DFT results

According to r2SCAN+rVV10, B on Te's site in 2H-MoTe2 in P63/mmc (remark: this charge state isn't settled) has a d_NN(B–Mo) at q = +1 of 2.08 Å and a B displacement from the ideal lattice site, charge state +1 of 1.15 Å.